First-principles data

formula & symmetry & system & method & remark & result \\
\hline
Ba1 Ge1 Hg1 Se4 & Ama2, No. 40 & substitutional B impurity at the Ge site (B$_{Ge}$), sublattice concentration 1/4 & DFT-r2SCAN & - & M$_{tot}$ per cell 1 μ_B; largest atomic spin magnetic moment 0.284 μ_B \\
Al4P3As & Cm & (010) surface, 9.8 Å film & rSCAN & - & valence band maximum below the vacuum level 5.93 eV \\
Zn4TeSe3 & P-43m & - & DFT-PBEsol & - & electron effective mass 0.09 m_0 \\
Al1 As1 Ga2 Sb2 & Imm2, No. 44 & (010) slab, film thickness 8.5 Å & DFT-PBEsol & - & valence band maximum below the vacuum level 4.71 eV \\
TiCuAl3 & P3m1 & (11-20) surface, 4.2 Å film & DFT-PBEsol & - & surface energy per unit area 1.41 J m⁻² \\
α-MoGe$_2$ & - & (001) slab, film thickness 8.5 Å & DFT-PBE & doubtful: it includes the strain energy of another functional's geometry & surface energy per unit area 2.24 J m⁻² \\
As1 Fe2 I1 & P4mm, No. 99 & - & MACE-MPA-0 (machine-learned potential) & doubtful: it includes the strain energy of another functional's geometry & ΔE$_f$ 0.17 eV/atom \\
rock-salt YbTe & - & (001) slab, film thickness 9.3 Å & HSE03 & 4f levels left out & theoretical minimum direct energy gap 2.176 eV \\
C3 N1 Zr4 & R$\bar{3}$m, No. 166 & (11$\bar{2}$0) slab, film thickness 6.6 Å & DFT-PBE & - & surface energy per unit area 3.01 J m⁻² \\
LiF & Fm-3m & neutral Li vacancy, 54-atom cell & DFT-PBE & - & average nearest-neighbor outward relaxation at the defect site 0.106 angstrom; maximum change in position of a host atom 0.107 angstrom \\
Cd4 K1 P3 & R$\bar{3}$m, No. 166 & neutral antisite P on the Cd sublattice (P$_{Cd}$) (3-fold site), 32-atom simulation cell, -3% equibiaxial strain parallel to (0001) & r2SCAN+D3(BJ) & doubtful: the moment doesn't fit the electron count, so bands are partly filled on this k-mesh & M$_{tot}$ per cell 0.631 μ_B; largest atomic spin magnetic moment 0.115 μ_B \\
C2 Nb1 Ti1 & P4/mmm, No. 123 & - & DFT-PBEsol & doubtful & DOS within ~0.4 eV of E$_F$ 0.317 states/eV per atom; ΔH$_{mix}$ relative to TiC (Fm$\bar{3}$m) and NbC (Fm$\bar{3}$m) -24.09 meV/atom \\
C1 Ge2 Si4 Sn1 & Pm, No. 6 & - & DFT-PBEsol & - & average distance from Ge to its 4 nearest neighbors 2.397 angstrom; average distance from C to its 4 nearest neighbors 2.034 angstrom \\
Cd4SSeTe2 & R3m & neutral Te-on-S antisite, 32-atom cell & DFT-PBEsol & - & average nearest-neighbor outward relaxation at the defect site 0.191 angstrom; maximum change in position of a host atom 0.195 angstrom \\
HfZrP2Cl2 & Pm & - & DFT (LDA) & doubtful: it includes the strain energy of another functional's geometry & ΔE$_f$ -1.22 eV/atom \\
La1 Mg4 Si3 & P4/mmm, No. 123 & substitutional Bi impurity at the Si site (Bi$_{Si}$) (8-fold site), sublattice concentration 1/12 & PBE+D3(BJ) & doubtful: it includes the strain energy of another functional's geometry & ΔE$_{sub}$ 0.45 eV \\